Crystal; Symmetry; Case; Theory; Result; experiment
ordered Hf₀.₅Ti₀.₅NiSi; Amm2, no. 38; -; MGGAC; electronic DOS in a window of about ±0.2 eV centered on the Fermi energy 0.494 states/eV per atom; -
Fe₂Np; Fd3̄m, no. 227; -; r2SCAN-L; "electronic DOS in a window of about ±0.2 eV centered on the Fermi energy 2.199 states/eV per atom; spin polarization near E_F -39.51 %; max. atomic spin moment m_s 1.127 Bohr magnetons"; ordered moment 1.35 μB (for Fe)
Ga₄NP₂As; P3m1, no. 156; pressurized to 7.5 GPa; DFT-LDA; electronic DOS in a window of about ±0.2 eV centered on the Fermi energy 0.057 states/eV per atom; -
KPdF6; R-3m; -; DFT (PBEsol); electronic DOS in a window of about ±0.2 eV centered on the Fermi energy 1.161 states/eV per atom; -
AlPt₂Mg; P4/mmm, no. 123; -; DFT (PBEsol); "electronic DOS in a window of about ±0.2 eV centered on the Fermi energy 0.280 states/eV per atom; mean magnitude of the group velocity on the Fermi surface 7.453 10⁵ m/s; Hill shear modulus 68.69 GPa; VRH-averaged elastic modulus E 180.3 GPa; C11 251.0 GPa; C12 96.74 GPa"; -
Sc₂YSb₃; I4/mmm, no. 139; -; WC; electronic DOS in a window of about ±0.2 eV centered on the Fermi energy 0.176 states/eV per atom; -
CoZrHf₂; Cmc2₁, no. 36; -; r2SCAN-L; electronic DOS in a window of about ±0.2 eV centered on the Fermi energy 1.263 states/eV per atom; -
BaSrNi2Zn2Ge4; C222; at 8 GPa; DFT-LDA; electronic DOS in a window of about ±0.2 eV centered on the Fermi energy 0.469 states/eV per atom; -